First-principles data

the gas-phase dissociative electron attachment e⁻ + Si(O)MeF → SiMeF⁻ + O / CCSD(T)//ωB97X-D3(BJ) (remark: not checked against measurements) / thermochemical threshold energy at 0 K 5.84 eV
the gas-phase dissociative ionization e⁻ + SnMe2(NMe2) → SnMe(NMe2)⁺ + CH3 + 2 e⁻ / B2GP-PLYP-D3(BJ)//ωB97X-D3(BJ) (remark: not checked against measurements) / thermochemical threshold energy at 0 K 8.63 eV
gas-phase electron-impact dissociative ionization e + CuCl(OH) → CuCl⁺ + OH + 2e / ωB97M-V//ωB97X-D3(BJ) (remark: not checked against measurements) / thermochemical threshold energy at 0 K 12.50 eV
the gas-phase dissociative ionization e⁻ + tBu-dad → (CH3)3CNCH⁺ + (CH3)3CNCH + 2 e⁻, parent molecule: 1,4-di-tert-butyl-1,4-diazabutadiene / B2GP-PLYP-D3(BJ)//ωB97X-D3(BJ) (remark: this method's mean absolute error is over its lab check's limit) / thermochemical threshold energy at 0 K 9.54 eV
gas-phase negative ion formation via e⁻ + NbF₅(PH₃) → NbF₄(PH₃)⁻ + F / ωB97M-V//ωB97X-D3(BJ) (remark: not checked against measurements; a ground state's spin is unsure) / thermochemical threshold energy at 0 K 3.99 eV
the gas-phase dissociative electron attachment e⁻ + ZrCl3I → ZrCl2I + Cl⁻ / ωB97M-V//ωB97X-D3(BJ) (remark: not checked against measurements) / thermochemical threshold energy at 0 K 1.25 eV
CH₃OCF₂ + F⁺ + 2e⁻ channel in the electron ionization of gas-phase CF₃OCH₃, parent molecule: methyl trifluoromethyl ether / CCSD(T)//ωB97X-D3(BJ) / thermochemical threshold energy at 0 K 22.80 eV
gas-phase dissociative electron attachment e⁻ + Hf(NEt2)4 → Hf(NEt2)3⁻ + NEt2 / B2GP-PLYP-D3(BJ)//ωB97X-D3(BJ) (remark: not checked against measurements) / thermochemical threshold energy at 0 K 4.14 eV
gas-phase dissociative ionization e⁻ + Si(allyl)H3 → SiH3⁺ + allyl + 2 e⁻ / ωB97M-V//ωB97X-D3(BJ) (remark: not checked against measurements) / thermochemical threshold energy at 0 K 11.07 eV
AsH + I⁺ + 2e⁻ channel in the electron ionization of gas-phase AsHI / B2GP-PLYP-D3(BJ)//ωB97X-D3(BJ) (remark: not checked against measurements) / thermochemical threshold energy at 0 K 12.31 eV
the gas-phase ion-pair formation e⁻ + TiCl3(OCH2CF3) → TiCl3⁻ + OCH2CF3⁺ (rearranged) + e⁻ / ωB97M-V//ωB97X-D3(BJ) (remark: not checked against measurements; far from the other functionals) / thermochemical threshold energy at 0 K 9.39 eV
electron-impact dissociative attachment of ZnF₂ gas forming ZnF and F⁻ / PBE0-D3(BJ)//ωB97X-D3(BJ) (remark: not checked against measurements) / thermochemical threshold energy at 0 K 1.74 eV
the gas-phase dissociative ionization e⁻ + RuHF3 → RuHF2 + F⁺ + 2 e⁻ / PBE0-D3(BJ)//ωB97X-D3(BJ) (remark: not checked against measurements; a ground state's spin is unsure) / thermochemical threshold energy at 0 K 20.46 eV
the gas-phase dissociative ionization e⁻ + MgCl(SMe) → Mg(SMe)⁺ + Cl + 2 e⁻ / r2SCAN-D4//ωB97X-D3(BJ) (remark: not checked against measurements) / thermochemical threshold energy at 0 K 11.84 eV
the gas-phase dissociative electron attachment e⁻ + Si(nPr)F2 → Si(nPr)F⁻ + F / ωB97M-V//ωB97X-D3(BJ) (remark: not checked against measurements) / thermochemical threshold energy at 0 K 4.66 eV
electron-impact dissociative attachment of CH₃OO gas forming OCH₃ and O⁻, parent molecule: methylperoxyl radical / r2SCAN-D4//ωB97X-D3(BJ) (remark: not checked against measurements) / thermochemical threshold energy at 0 K 1.18 eV
the gas-phase ion-pair formation e⁻ + WOI2 → WOI⁺ + I⁻ + e⁻ / ωB97M-V//ωB97X-D3(BJ) (remark: not checked against measurements) / thermochemical threshold energy at 0 K 8.59 eV
gas-phase negative ion formation via e⁻ + TiCl₂Br₂ → TiCl₂Br⁻ + Br / ωB97M-V//ωB97X-D3(BJ) (remark: not checked against measurements; unsure, as CCSD(T) disagrees) / thermochemical threshold energy at 0 K 0.56 eV
electron-impact dissociative attachment of BH(AsH₃) gas forming B(AsH₃) and H⁻ / PBE0-D3(BJ)//ωB97X-D3(BJ) (remark: not checked against measurements; a ground state's spin is unsure; a species has a lower, rearranged form; the neutral has a lower form) / thermochemical threshold energy at 0 K 3.13 eV
gas-phase dissociative ionization e⁻ + Nb(NtBu) → Nb + NtBu⁺ (rearranged) + 2 e⁻ / PBE0-D3(BJ)//ωB97X-D3(BJ) (remark: not checked against measurements) / thermochemical threshold energy at 0 K 11.01 eV
gas-phase dissociative ionization e⁻ + BH2(NEt2) → BH2⁺ + NEt2 + 2 e⁻ / B2GP-PLYP-D3(BJ)//ωB97X-D3(BJ) (remark: not checked against measurements) / thermochemical threshold energy at 0 K 13.75 eV
gas-phase negative ion formation via e⁻ + MoI₅ → MoI₄⁻ + I / ωB97M-V//ωB97X-D3(BJ) (remark: not checked against measurements; unsure, as CCSD(T) disagrees) / thermochemical threshold energy at 0 K -2.92 eV
the gas-phase dissociative electron attachment e⁻ + RuCpH → RuCp + H⁻ / B2GP-PLYP-D3(BJ)//ωB97X-D3(BJ) (remark: not checked against measurements) / thermochemical threshold energy at 0 K 2.66 eV
the gas-phase dissociative electron attachment e⁻ + BHCl2 → BCl2⁻ + H / CCSD(T)//ωB97X-D3(BJ) (remark: not checked against measurements) / thermochemical threshold energy at 0 K 3.02 eV
reaction InF₃(thf)(g) + e⁻ → InF₃⁻(g) + THF(g), thf: tetrahydrofuran / PBE0-D3(BJ)//ωB97X-D3(BJ) (remark: not checked against measurements) / thermochemical threshold energy at 0 K -1.22 eV
the gas-phase dissociative electron attachment e⁻ + [AlF3]2 → AlF3⁻ + AlF3 / r2SCAN-D4//ωB97X-D3(BJ) (remark: not checked against measurements) / thermochemical threshold energy at 0 K 1.10 eV
the gas-phase dissociative ionization e⁻ + C2F3 → CF2 + CF⁺ + 2 e⁻, parent molecule: trifluorovinyl radical / B2GP-PLYP-D3(BJ)//ωB97X-D3(BJ) (remark: not checked against measurements) / thermochemical threshold energy at 0 K 12.04 eV
gas-phase DI channel e⁻ + WH₂Cl₄ → 2e⁻ + WH₂Cl₃⁺ + Cl / ωB97M-V//ωB97X-D3(BJ) (remark: not checked against measurements) / thermochemical threshold energy at 0 K 10.88 eV
gas-phase dissociative ionization e⁻ + VO(OMe) → VO⁺ + OCH3 + 2 e⁻ / B2GP-PLYP-D3(BJ)//ωB97X-D3(BJ) (remark: not checked against measurements) / thermochemical threshold energy at 0 K 11.22 eV
gas-phase dissociative electron attachment e⁻ + GeH2Ph → GeHPh + H⁻ / r2SCAN-D4//ωB97X-D3(BJ) (remark: not checked against measurements) / thermochemical threshold energy at 0 K 1.77 eV
electron-impact dissociative attachment of GeHCl₂ gas forming GeCl₂ and H⁻ / B2GP-PLYP-D3(BJ)//ωB97X-D3(BJ) (remark: not checked against measurements) / thermochemical threshold energy at 0 K 0.73 eV
the gas-phase dissociative ionization e⁻ + SbO(OH) → SbO + OH⁺ + 2 e⁻ / CCSD(T)//ωB97X-D3(BJ) (remark: not checked against measurements) / thermochemical threshold energy at 0 K 16.62 eV